Formula	Space group	Theory	Remark	Result
Al1 Ca1 Pd1 Si2	I4̄m2	LDA	-	electronic density of states near the Fermi level (within about 0.2 eV) 0.216 states/eV per atom
Al2 Cu1 W3	P2/m	PET-OMat-S (machine-learned potential)	without LO-TO splitting	highest phonon wavenumber at q = 0 (without LO–TO splitting) 339 cm⁻¹